Within vdW-DF3-opt1, Cd substituting for In in Y2Sc3InN6 (Pmmm) (1 in 4) (remark: doubtful: it includes the strain energy of another functional's geometry) is found to have a substitution energy of 1.06 eV.
Se substituting for Ge (Se(Ge)) in nickel germanate (Ni2GeO4) (No. 227) (substitution level 1/8) was studied in r2SCAN+rVV10, where its substitution energy equals 5.17 eV.
Within DFT-r2SCAN, Si substituting for Pt (Si(Pt)) in L12 PtCu3 (substitution level 1/8) is found to have a substitution energy of 0.12 eV.
Within vdW-DF2, As substituting for Te (As(Te)) in WMo2S5Te (No. 156) (substitution level 1/7) (remark: doubtful: it includes the strain energy of another functional's geometry) is found to have a substitution energy of -0.02 eV.
Within DFT (LDA), Ag substituting for Ti in TiS (P63/mmc) (1 in 18) (remark: doubtful: it includes the strain energy of another functional's geometry) is found to have a substitution energy of 3.94 eV.
Cd substituting for Al (Cd(Al)) (10-fold site) in LaAl (No. 63) (substitution level 1/16) was studied in DFT-PBEsol (remark: doubtful), where its substitution energy equals 0.36 eV.
Within LAK, Zn substituting for Cu (Zn(Cu)) in stannite Cu2CdSiTe4 (No. 121) (substitution level 1/8) (remark: doubtful: it includes the strain energy of another functional's geometry) is found to have a substitution energy of 0.19 eV.
Te substituting for Se (Te(Se)) (site 2 of 3) in SrPSe3 (No. 14) (substitution level 1/24) was studied in DFT-r2SCAN, where its substitution energy equals 0.65 eV.
Li substituting for Pd (next to 3 Ca and 6 In) in CaPdIn (P31m) (1 in 9) was studied in DFT-PBEsol, where its substitution energy equals 1.22 eV.
Al substituting for Ga (Al(Ga)) (site 3 of 3) in InGaP2 (No. 115) (substitution level 1/8) was studied in MACE-MPA-0 (machine-learned potential), where its substitution energy equals -0.40 eV.
Gd substituting for Mo (Gd(Mo)) (12-fold site) in Mo3B2 (No. 127) (substitution level 1/18) was studied in DFT-HSE06, where its substitution energy equals 3.27 eV.
N substituting for S (site 1 of 3) in In6Se3S5 (R3m) (1 in 10) was studied in DFT-r2SCAN, where its substitution energy equals 1.13 eV.
Within DFT-HSE06, Cl substituting for Te in PdTe2 (P-3m1) (1 in 36) (remark: doubtful: it includes the strain energy of another functional's geometry) is found to have a substitution energy of 0.02 eV.
S substituting for O (S(O)) (site 1 of 3) in Ruddlesden–Popper Sr3Ti2O7 (substitution level 1/28) was studied in DFT-HSE06, where its substitution energy equals 4.06 eV.
As substituting for Fe (As(Fe)) (next to 8 Fe) in D03 triiron aluminide (substitution level 1/24) was studied in PET-OMat-S (machine-learned potential), where its substitution energy equals 0.06 eV.
Ge substituting for Al (Ge(Al)) in CaGa3Al (No. 107) (substitution level 1/9) was studied in PET-OMAD-S (machine-learned potential), where its substitution energy equals 0.01 eV.
Ge substituting for Al (Ge(Al)) in Sc6Al2CN (No. 139) (substitution level 1/6) was studied in vdW-DF3-opt2 (remark: doubtful: it includes the strain energy of another functional's geometry), where its substitution energy equals -0.77 eV.
N substituting for As (N(As)) in In3AlP2As2 (No. 38) (substitution level 1/8) was studied in r2SCAN+SOC (remark: doubtful: it includes the strain energy of another functional's geometry), where its substitution energy equals 0.98 eV.
Within DFT-HSE06, Re substituting for Sr (Re(Sr)) in scheelite-type strontium molybdate (substitution level 1/4) is found to have a substitution energy of 9.56 eV.
Ta substituting for Sc (Ta(Sc)) (10-fold site) in Sc3FeSi3 (No. 12) (substitution level 1/18) was studied in DFT-HSE06, where its substitution energy equals 0.61 eV.
Within r2SCAN+rVV10, Ni substituting for Cr in Cr3Ge (Pm-3n) (1 in 24) is found to have a substitution energy of 0.65 eV.
Within SevenNet-0 (machine-learned potential), Al substituting for In (Al(In)) in La3RhPt2In3 (No. 157) (substitution level 1/9) is found to have a substitution energy of -0.34 eV.
Within DFT-PBEsol, N substituting for P (N(P)) (site 1 of 5) in Ga5AlP5As (No. 156) (substitution level 1/15) is found to have a substitution energy of 0.82 eV.
Ni substituting for Au (site 1 of 2) in VAu3 (I4/mmm) (1 in 24) was studied in SevenNet-l3i5 (machine-learned potential) (remark: doubtful: it relaxed to a cell whose proportions differ from the given one's by over 8%), where its substitution energy equals 0.00 eV.
Al substituting for Co (Al(Co)) in Zr4CoP (No. 124) (substitution level 1/4) was studied in DFT-r2SCAN, where its substitution energy equals -0.39 eV.
Within PET-MAD-S 1.6 (machine-learned potential), Nb substituting for Hf (Nb(Hf)) (site 1 of 3) in ScHf5C6 (No. 12) (substitution level 1/20) is found to have a substitution energy of 0.33 eV.
Ge substituting for Bi in La3BiO (R-3m) (1 in 7) was studied in r2SCAN+rVV10, where its substitution energy equals 0.47 eV.
Within vdW-DF-cx, Sb substituting for Ge in Mg3IrGa3Ge2 (P31m) (1 in 6) (remark: doubtful: it includes the strain energy of another functional's geometry) is found to have a substitution energy of 0.06 eV.
Sn substituting for Ga (Sn(Ga)) in V4NiGaC2 (No. 187) (substitution level 1/4) was studied in PET-OMAD-S (machine-learned potential), where its substitution energy equals 0.71 eV.
W substituting for Hf (W(Hf)) in HfZr2Ru3 (No. 123) (substitution level 1/4) was studied in PET-OMat-S (machine-learned potential), where its substitution energy equals 2.46 eV.
Sn substituting for Mo (Sn(Mo)) in beta-zinc molybdate (substitution level 1/4) was studied in DFT-HSE06, where its substitution energy equals 5.89 eV.
Within r2SCAN+D3(BJ), a substitutional Ca atom (Ca(Sn)) in diamond cubic tin (substitution level 1/32) is found to have a substitution energy of 1.01 eV.